First-principles data

HfTiZn (I4mm, tetragonal) by DFT-r2SCAN → dNN(Ti–Zn) 2.74 Å, dNN(Hf–Zn) 2.91 Å
Sc2ZrCu4Ge4 (Immm, orthorhombic) by DFT-r2SCAN → dNN(Cu–Ge) 2.39 Å, dNN(Zr–Ge) 2.82 Å, dNN(Sc–Ge) 2.87 Å
Fr2RbGdCl6 (Fm-3m, cubic) by r2SCAN+rVV10 → dNN(Gd–Cl) 2.65 Å, dNN(Rb–Cl) 3.05 Å, dNN(Fr–Cl) 4.03 Å
Cs4FeO4 (P21/c, monoclinic) by r2SCAN+U → dNN(Fe–O) 1.79 Å, dNN(Cs–O) 2.88 Å